DFT (LDA) run on Mg2AgGa8 in P4/mmm, neutral Ag-on-Ga antisite (site 2 of 3), 33-atom cell finished: density of electronic states g(E) within roughly 0.4 eV on either side of the Fermi level = 0.359 states/eV per atom
DFT-HSE06 run on hexagonal Ag2V3S6Te in #189, Cu on the Ag site, on 1 of 6 sublattice sites finished: density of electronic states g(E) within roughly 0.4 eV on either side of the Fermi level = 0.329 states/eV per atom
r2SCAN+D3(BJ) run on rhombohedral Zn3Al4Ga in #166 finished: density of electronic states g(E) within roughly 0.4 eV on either side of the Fermi level = 0.316 states/eV per atom
DFT-HSE06 run on tetragonal Sr2Pd4Ge3Si in #115, neutral Sr vacancy, supercell of 30 atoms finished: density of electronic states g(E) within roughly 0.4 eV on either side of the Fermi level = 0.431 states/eV per atom
DFT-PBEsol run on CaYSc2Se4 in P2/m, Zr substituting for Ca, 1 in 4 finished: density of electronic states g(E) within roughly 0.4 eV on either side of the Fermi level = 0.509 states/eV per atom
DFT (LDA) run on orthorhombic RhIrPt2 in #22 finished: density of electronic states g(E) within roughly 0.4 eV on either side of the Fermi level = 1.400 states/eV per atom
LDA+SOC run on tetragonal LaScP in #139, Zr on the Sc site, 25% Zr doping finished: density of electronic states g(E) within roughly 0.4 eV on either side of the Fermi level = 1.218 states/eV per atom
optB88-vdW run on triclinic Zr2Mo6S15Cl in #1 finished: density of electronic states g(E) within roughly 0.4 eV on either side of the Fermi level = 0.268 states/eV per atom
DFT-HSE06 run on TaW2Mo2Si10 in I4/mmm, Sb substituting for Si (next to 1 Mo, 5 Si and 4 W), 2.5% Sb finished: density of electronic states g(E) within roughly 0.4 eV on either side of the Fermi level = 0.116 states/eV per atom
DFT (LDA) run on Zr2InN MAX phase finished: density of electronic states g(E) within roughly 0.4 eV on either side of the Fermi level = 0.400 states/eV per atom
AM05 run on cubic YMnCo4 in #216, neutral Co-on-Y antisite, supercell of 24 atoms finished: density of electronic states g(E) within roughly 0.4 eV on either side of the Fermi level = 1.199 states/eV per atom, spin polarization near EF = -62.00 %, largest atomic spin magnetic moment = 3.566 Bohr magnetons
DFT-r2SCAN run on tetragonal Fe2CoSi in #139 finished: density of electronic states g(E) within roughly 0.4 eV on either side of the Fermi level = 0.760 states/eV per atom, spin polarization near EF = -56.32 %, largest atomic spin magnetic moment = 2.374 Bohr magnetons
vdW-DF-C09 run on orthorhombic Zr4CN2 in #74 finished: density of electronic states g(E) within roughly 0.4 eV on either side of the Fermi level = 0.333 states/eV per atom
WC run on cubic V6RuPd in #200 finished: density of electronic states g(E) within roughly 0.4 eV on either side of the Fermi level = 0.980 states/eV per atom
DFT-PBEsol run on fluorite-type vanadium dihydride, Mo on the vanadium site, on 1 of 16 sublattice sites finished: density of electronic states g(E) within roughly 0.4 eV on either side of the Fermi level = 0.498 states/eV per atom
optPBE-vdW run on BaCu in R-3m, neutral O interstitial, 28-atom cell (remark: doubtful: the average over energy may be far from the value at the Fermi level itself, and can even change the other way) finished: density of electronic states g(E) within roughly 0.4 eV on either side of the Fermi level = 0.725 states/eV per atom
HSE06+D3(BJ) run on TaSe2 in P-6m2, La substituting for Ta (site 2 of 3), 1 in 16 (remark: doubtful: the cells may differ in a second way, such as a distortion that only some of them made, so their differences needn't come from the stated change) finished: density of electronic states g(E) within roughly 0.4 eV on either side of the Fermi level = 0.372 states/eV per atom
DFT-PBEsol run on monoclinic Ta2Nb2Ru5Co in #8 finished: density of electronic states g(E) within roughly 0.4 eV on either side of the Fermi level = 0.629 states/eV per atom, mixing enthalpy with respect to C2/m Nb4Ru5Co and C2/m Ta4Ru5Co = 0.253 meV per atom
DFT-HSE06 run on orthorhombic Ca2Pd2Cu in #71, neutral Ca vacancy, supercell of 30 atoms finished: density of electronic states g(E) within roughly 0.4 eV on either side of the Fermi level = 0.277 states/eV per atom
DFT (LDA) run on tetragonal Pd5SnSe in #123, neutral Se vacancy, supercell of 28 atoms finished: density of electronic states g(E) within roughly 0.4 eV on either side of the Fermi level = 0.472 states/eV per atom
BEEF-vdW run on trigonal LaGa2Ge2 in #164 finished: density of electronic states g(E) within roughly 0.4 eV on either side of the Fermi level = 0.360 states/eV per atom
DFT-HSE06 run on tetragonal Ca2Zn3InGa4 in #115, neutral Ca vacancy, supercell of 30 atoms finished: density of electronic states g(E) within roughly 0.4 eV on either side of the Fermi level = 0.288 states/eV per atom
DFT (LDA) run on monoclinic MgAgF4 in #14, neutral O interstitial, supercell of 24 atoms finished: density of electronic states g(E) within roughly 0.4 eV on either side of the Fermi level = 0.298 states/eV per atom
mBEEF run on orthorhombic chromium monocarbide in #63 finished: density of electronic states g(E) within roughly 0.4 eV on either side of the Fermi level = 0.547 states/eV per atom
r2SCAN+D3(BJ)-ATM+SOC run on rhombohedral Nb2VWC3 in #160, neutral Nb-on-W antisite, supercell of 28 atoms finished: density of electronic states g(E) within roughly 0.4 eV on either side of the Fermi level = 0.372 states/eV per atom
DFT-r2SCAN run on orthorhombic MoIr5RhGa in #47 finished: density of electronic states g(E) within roughly 0.4 eV on either side of the Fermi level = 0.596 states/eV per atom, isotropic shear modulus μ (Hill approximation) = 173.1 GPa, VRH-averaged elastic modulus E = 439.4 GPa, mixing enthalpy with respect to P4/mmm MoRh6Ga and P4/mmm MoIr6Ga = -5.828 meV per atom, isotropic Poisson ratio (VRH) = 0.270, vL (polycrystal) = 5.529 km s⁻¹
DFT-HSE06 run on tetragonal Ca2MgRh4As3 in #115, Bi on the As site (4-fold site), on 1 of 12 sublattice sites finished: density of electronic states g(E) within roughly 0.4 eV on either side of the Fermi level = 0.332 states/eV per atom
r2SCAN+D3(BJ)-ATM+SOC run on hexagonal Zr4AlC2Sb in #187, neutral Al-on-Sb antisite, supercell of 32 atoms finished: density of electronic states g(E) within roughly 0.4 eV on either side of the Fermi level = 0.356 states/eV per atom
DFT-PBEsol run on BaSrZn2Sn2 in P-3m1, neutral Zn-on-Sn antisite, 24-atom cell finished: density of electronic states g(E) within roughly 0.4 eV on either side of the Fermi level = 0.424 states/eV per atom
r2SCAN+SOC run on monoclinic Ti3WGeSi7 in #3 finished: density of electronic states g(E) within roughly 0.4 eV on either side of the Fermi level = 0.290 states/eV per atom
DFT-r2SCAN run on Co5NiS8 in F-43m, Cu substituting for Ni, 1 in 4 finished: density of electronic states g(E) within roughly 0.4 eV on either side of the Fermi level = 0.572 states/eV per atom
r2SCAN+SOC run on tetragonal MgSc2Zr in #123, W on the Zr site, on 1 of 8 sublattice sites finished: density of electronic states g(E) within roughly 0.4 eV on either side of the Fermi level = 0.987 states/eV per atom